HSE06 (on a learned potential's structure, mesh ang: 22) predicts that a Σ19 grain boundary in copper with boundary plane (331) has an EGB of 0.792 J m⁻².